Simulation summary

hydroxylated m-HfO2(001) slab with 7.6 bridge-bonded OH per nm² of surface, Cl atom (bonded to Hf of the surface; accepting an H bond from O) of reacted SiMe3Cl (split into C3H9Si (on O) and Cl (on Hf)), adsorption density 0.95 nm⁻²; PBEsol ΔSCF on r2SCAN+rVV10 geometries (remark: not checked against measurements; other products may be lower); Cl 2p3/2 binding energy shift relative to Cl bonded to Si in gas-phase trimethylchlorosilane -2.43 eV
α-cristobalite SiO2(101) surface with 4.9 single silanol groups per nm², O atom (in C4H12NO3Si; bonded to H and O; donating an H bond to O) of the adsorbed product of the step O-SiMe2(NMe2)* + O3 → O-SiMe(NMe2)(CH2-OOOH)* (earlier: SiMe2(NMe2)2 binds at O-H and loses NMe2 as HNMe2), adsorption density 0.61 nm⁻²; r2SCAN on r2SCAN+rVV10 geometries (remark: the product may have lower forms; less sure, as electrons probably drifted into a level that the hole pulls down); net Bader charge of the core-ionized oxygen atom, core-hole charge included -0.39 e; core-hole-induced increase in the adsorbate's Bader electron count (overestimates CT) 0.08
clean W(110) surface, reaction HfCl4 → HfCl3* + Cl* at a full inhibitor layer of thiophene (bound by thiophene → C4H4S*; 2.7 per nm²), lateral cell area 1.48 nm², under 10 Pa of gas; transition-state theory on optB88-vdW//r2SCAN+rVV10 (remark: not checked against measurements; from a constrained structure, not a true saddle; the product can fall back, so it assumes a further step that takes 1 s; with estimated vibrations); log10 of the net turnover frequency in s⁻¹ at 150 °C, neglecting competing reactions -9.1; log10 of the net turnover frequency in s⁻¹ at 250 °C, neglecting competing reactions -10.0; log10 of the net turnover frequency in s⁻¹ at 350 °C, neglecting competing reactions -10.6
single Cu adatom on graphene under 3% of biaxial tension; PBEsol (remark: the same calculation in r2SCAN+rVV10 missed its lab check on metal adatoms); energy of adsorption from the free atom (negative for stable adsorption) -0.695 eV
CH3CH2CH2 on Ru(0001); rev-vdW-DF2; nearest-neighbour C_ads–Ru_surf distance 2.31 Å; nearest-neighbour H_ads–Ru_surf distance 1.92 Å; longest C-C bond length in the adsorbate 1.53 Å; d_C–H of the adsorbed species 1.17 Å
non-crystalline InGaZnO4 carrying 6.9 OH per nm² of surface, surface O atom (bonded to Zn and Ga, and to Si of the adsorbate; 0.5 Å below the adsorbate-free surface's top heavy atom) beside reacted Si2Cl6 (split into Cl5Si2 (on O) and Cl (on Ga)), adsorption density 0.86 nm⁻²; r2SCAN ΔSCF on r2SCAN+rVV10 geometries (remark: its lab check passed, but had no case like this; one small patch, and a learned potential made the glass; the surface is metastable, as it has a lower form; other products may be lower); O 1s core-level binding energy (CLBE, from the surface's pre-adsorption vacuum level, aligned to one measured peak) 536.45 eV; ΔBE(O 1s) vs. the substrate peak 1.90 eV; initial-state contribution to the O 1s core-level shift relative to the substrate peak 1.14 eV; final-state component of the O 1s CLS (referenced to the substrate line) 0.76 eV
one Ta atom on free-standing monolayer 1H-WS2 with two neighbouring S vacancies in the upper face; r2SCAN+rVV10 (remark: not checked against measurements; from below, a trap on the path costs more to leave; the highest hop lies on one face, not in the crossing; assumes that the spin changes freely); activation energy for passing through the sheet from above, starting from the landing site 4.44 eV; permeation barrier through the sheet from the lower side, relative to the adsorption site where the atom lands 1.09 eV
amorphous Si3N4 with surface densities of 4.3 NH2 and 4.3 NH per nm², inhibitor layer of ethanol (bound by EtOH → C2H5O* + H*, opening a bond of the surface), cell footprint 1.16 nm²; ωB97M-V//r2SCAN+rVV10 (remark: r2SCAN+rVV10 missed its lab check on layers' densities and losses; one patch of a glass that a learned potential made; sensitive to the site; the slab has a lower form; this layer may not form); reaction energy per added molecule from 0 to 0.9 per nm² -1.98 eV
α-alumina (R-3c), Rh replacing Al; r2SCAN with HSE06 band edges (remark: a charge may not be stable; a further charge may be stable; the carriers may be the host's own); most positive stable charge state 3 e
gas-phase dissociative electron attachment e⁻ + GeMe3(OPh) → GeMe3⁻ + OPh; PBE0-D3(BJ)//ωB97X-D3(BJ) (remark: not checked against measurements); 0 K thermochemical threshold energy 2.12 eV
ZrO2:Sr (Pca2₁, 3.12% cation-site substitution, 1.56% of O sites vacant for charge balance), (111) thin film, in-plane biaxial strain -2%, one Zr31SrO63 quasirandom supercell, homogeneous ferroelectric switching along the Pbcm path in which O²⁻ penetrates the cation planes; LDA (remark: not checked against measurements); barrier height for polarization switching 115.2 meV per formula unit; energy of the switched state referenced to the as-built state, dopants staying on the same sites -1.5 meV per formula unit; Ps along c (ΔP/2) 62.7 μC/cm²
intact O2 molecule in the interstitial space of amorphous In–Ga–Zn oxide (In/Ga/Zn = 1/3/6); HSE06 (remark: a learned potential made the glass; not checked against measurements, and a related check on crystals missed); standard deviation over sites beside voids of the effective correlation energy U 0.40 eV
gas-phase dissociation AlMe(dmae) → AlMe + dmae, dmae: 2-dimethylaminoethoxo; r2SCAN-D4//ωB97X-D3(BJ) (remark: not checked against measurements); energy required to break the bond at T = 0 K 4.01 eV
NbN (Fm-3m), in tension along [100], other stresses relaxed; r2SCAN (remark: not checked against measurements; in r2SCAN the structure is unstable, or nearly so, even before it's strained; earlier instabilities weren't tested); engineering tensile strain at peak stress 12.5 %
the reaction Zn(acac)* → Zn* + acac* on Co(0001), acac: acetylacetonate; rev-vdW-DF2 (remark: the saddle is mainly another motion than the bond's breaking); length of the breaking Zn-O bond in the transition state 2.03 Å; transition-state imaginary-mode wavenumber with immobile slab atoms, sign dropped 103 cm⁻¹; q_ads(TS), net Bader charge -0.72 e; ΔZPE‡ (forward) -0.08 eV
clean RuAl(110) surface, Si atom (in C2H6Si; bonded to 2 C, and to 2 Ru of the surface) of reacted SiMe3Cl (split into C2H6Si (on Ru), CH3 (on Ru) and Cl (on Al and Ru)), adsorption density 1.00 nm⁻²; r2SCAN ΔSCF on r2SCAN+rVV10 geometries (remark: not checked against measurements; other products may be lower); chemical shift of the silicon 2p3/2 binding energy relative to Si with 3 C and one Cl as neighbours in chlorotrimethylsilane vapour, with the surface's pre-adsorption work function added -3.09 eV; initial-state part of the Si 2p3/2 shift (relative to Si bonded to 3 C and Cl in gaseous SiMe3Cl, after adding the adsorbate-free surface's work function) 0.00 eV; final-state (screening) part of the Si 2p3/2 shift (relative to Si bonded to 3 C and Cl in gaseous SiMe3Cl, after adding the adsorbate-free surface's work function) -3.09 eV